Simulation summary

Zr2Zn2In (Cmmm), temperature: 1200
functional: PET-MAD, by classical dynamics at 300 K
linear thermal expansion at 300 K in dynamics under a universal potential: 14.1 10⁻⁶/K

PbEr2I2 (R-3m)
functional: HSE06+D3
density: 8.08 g/cm³
energy above competing phases: 15 meV/atom

MgZn2Se3(0 1 0) slab (Cc)
functional: the study of adsorption in HSE06 (starting from r²SCAN's structures)
adsorption energy of CO by HSE06: -0.40 eV

FeCo4Ga (C2/m), dilute solid solution of titanium
functional: DFT-r2SCAN
heat of solution of Ti: -0.98 eV
heat of solution of Ti at saturation: 0.54 eV
change of volume by one atom of Ti: 2.3 Å³

inverse Heusler Fe2CoSi (F-43m)
functional: DFT-r2SCAN
energy of formation: -0.32 eV per atom

Zr4Zn3(21-30) slab (P6/mmm)
functional: DFT-r2SCAN
surface energy: 1.85 J/m²

orthorhombic copper zinc silicon selenide
functional: HSEsol
computed least direct gap: 1.71 eV
density: 5.36 g/cm³
energy above competing phases: -15 meV/atom
experimental value: smallest direct gap = 2.35 eV (wurtz-stannite, 300 K), density = 5.25 g/cm³ (orthorhombic, calculated from lattice parameters)

Ca16Zr15WO48 (P-1)
functional: DFT-PBEsol
volume: 12.7 Å³ per atom

Ni6O7 (P-1)
functional: r²SCAN+U
largest atomic moment: 1.66 μB
magnetisation: 0.00 T
lead of parallel spins over the best other order: -53 meV per magnetic atom

ScNi3Si2(1 1 -3) slab (C2/m)
functional: the study of adsorption in BEEF-vdW (on RPBE's structures)
spread of the adsorption energy of OH over BEEF-vdW's ensemble: 0.22 eV
spread of the adsorption energy of Cl over BEEF-vdW's ensemble: 0.16 eV
spread of the adsorption energy of Cl less that of OH over BEEF-vdW's ensemble: 0.11 eV

Rh4Be3Si (I4/mmm)
functional: DFT-r2SCAN
density: 8.79 g/cm³
energy above competing phases: -8 meV/atom
cohesive energy: 5.55 eV/atom
states at Fermi level: 0.20 per eV per atom

bismuth tungsten oxide (Bi2WO6) (C2/m)
functional: DD-r²SCANH with spin-orbit coupling
excess of the least direct gap over the band gap by DD-r2SCANH: 0.23 eV

Sr2SeBr2 (P-3m1)
functional: DFT-HSE06
computed band gap: 4.34 eV

DyPtIn (P-62m)
functional: DFT-r2SCAN
density: 12.17 g/cm³
energy above competing phases: -69 meV/atom
states at Fermi level: 0.80 per eV per atom

LaAg2Bi2 (Cmcm)
functional: DFT-HSE06
computed band gap: 0.00 eV

Ni5GeP(1 0 1) slab (P4/mmm), NM calculation
functional: DFT-r2SCAN
surface energy: 1.87 J/m²

BiSbSi2Te6 (R3)
functional: HSE06 with spin-orbit coupling
excess of the least direct gap over the band gap by HSE06 with spin-orbit coupling: 0.00 eV
narrowing of HSE06's band gap by spin-orbit coupling: 0.57 eV

HgBeSe2 (I-42d)
functional: r²SCAN with spin-orbit coupling
split-off energy of the valence edge in r2SCAN: 0.347 eV
spin splitting at the valence edge in r2SCAN: 16 meV
linear coefficient of the valence edge's spin splitting in r2SCAN: 0.34 eV Å
share of Rashba's pattern in the valence edge's spins in r2SCAN: 0.00 %
share of the valence edge's spins on one axis in r2SCAN: 50 %

Rb8Ta6O19 (R-3)
functional: DFT-r2SCAN
net moment: 0.00 μB per atom

pyrite-type zinc diselenide(2 1 0) slab
functional: the study of adsorption in HSE06 (starting from r²SCAN's structures)
adsorption energy of CO by HSE06: -0.33 eV

La2Pt4ZnSi3 (P-4m2)
functional: r²SCAN+rVV10
energy of formation: -1.12 eV per atom

SrEr2Se4(0 0 1) slab (P2/m)
functional: r²SCAN+rVV10
surface energy: 0.65 J/m²

Pd2AuGa (I4/mmm)
functional: r²SCAN+rVV10
density: 13.14 g/cm³
energy above competing phases: 76 meV/atom
cohesive energy: 4.35 eV/atom
states at Fermi level: 0.25 per eV per atom

Ho2Ni2Si (C2/c)
functional: DFT-r2SCAN
remark: 4f levels left out
computed band gap: 0.00 eV